DFT results

NiAgCu$_{2}$Al$_{2}$ (P4mm), nickel-site gold, 1 in 4; WC (remark: doubtful: it includes the strain energy of another functional's geometry); substitution energy E$_{sub}$: 0.39 eV